{"compound": "NbVI₆", "space_group": "P-31m", "system": "neutral interstitial H atom (Hᵢ), 24-atom cell", "method": "HSE06+D3(BJ)", "calculated widest gap near the Fermi level [eV]": 0.848, "calculated gap between filled and empty levels [eV]": 0.848, "net spin moment of the cell [μB]": 7, "largest spin moment on one atom [μB]": 2.667}
{"compound": "TmHg", "space_group": "Pm-3m", "method": "PBEsol+D3(BJ)+U", "net moment [μB per atom]": 0.69}
{"compound": "AgH₃NBr", "space_group": "P2₁/m", "system": "P replacing N (P_N), 1 in 12", "method": "r2SCAN meta-GGA", "lattice constant a [Å]": 4.222, "lattice constant b [Å]": 5.930, "lattice constant c [Å]": 6.951, "mean distance from the doped site to its 3 nearest neighbours [Å]": 1.407, "change in volume per atom [%]": 2.181}
{"compound": "MgPd₇Sb₂As₂", "space_group": "C2/m", "system": "(001) facet, 15.0 Å film", "method": "v2-sregTM", "density of states within about 0.2 eV of the Fermi level [states/eV per atom]": 0.492}
{"compound": "SnGeSeTe", "space_group": "Cc", "system": "(010) facet, 4.2 Å film", "method": "HSE06 hybrid DFT", "calculated band gap [eV]": 1.26}
{"compound": "indium sesquitelluride (In₂Te₃)", "space_group": "P1", "method": "rMS-RPBEl", "calculated widest gap near the Fermi level [eV]": 0.341, "calculated gap between filled and empty levels [eV]": 0.341, "measured": "In2Te3 (sphalerite, high-temperature, F-43m): band gap = 1.0 eV (298 K, approximate)"}
{"compound": "MgV₄GaC₂", "space_group": "P-6m2", "system": "(11-20) facet, 7.3 Å film", "method": "HSEsol", "calculated band gap [eV]": 0.00}
{"compound": "ZnSc₂SnN₄", "space_group": "Pm", "method": "GGA-PBEsol", "lattice constant a [Å]": 5.304, "lattice constant b [Å]": 3.463, "lattice constant c [Å]": 6.010, "density [g/cm³]": 4.964, "mean distance to the nearest neighbour [Å]": 2.051, "β of the conventional cell [°]": 90.06}
{"compound": "GaAl₃P₃As", "system": "(11-20) thin film, about 10 Å thick (on the ordered crystal's own axes), with N for the outermost As", "method": "GGA-PBEsol", "electron affinity [eV]": 3.82}
{"compound": "Ba₂MgF₆", "space_group": "I4/mmm", "system": "(100) facet, 6.0 Å film", "method": "optPBE-vdW", "ionization potential [eV]": 7.92}
{"compound": "Zn6S5Te", "space_group": "C2", "system": "(100) surface, 17.4 Å film", "method": "DFT-LDA", "electron affinity [eV]": 4.25}
{"compound": "Ag₃CuCo₂Sn₂", "space_group": "R-3m", "system": "Pt replacing Cu (Pt_Cu), 1 in 4", "method": "r2SCAN meta-GGA", "remark": "doubtful", "net spin moment of the cell [μB]": 10.12}
{"compound": "sodium tetrathioarsenate (Na₃AsS₄)", "space_group": "Pmn2₁", "method": "r2SCAN meta-GGA", "remark": "doubtful: two programs disagree under PBEsol", "refractive index at 193 nm": 2.311}
{"compound": "CdSnAsSb", "space_group": "R3m", "method": "GGA-PBEsol", "density of states within about 0.4 eV of the Fermi level [states/eV per atom]": 0.120}
{"compound": "HfNbN", "space_group": "P4/nmm", "method": "PBEsol+DMFT", "largest lasting moment of a d shell in the paramagnet [μB]": 0.082, "largest instantaneous moment of a d shell [μB]": 1.707, "mass enhancement of the quasiparticles": 1.077}
{"compound": "YTlSSe", "space_group": "P6₃mc", "method": "r2SCAN meta-GGA", "volume [Å³ per atom]": 27.7}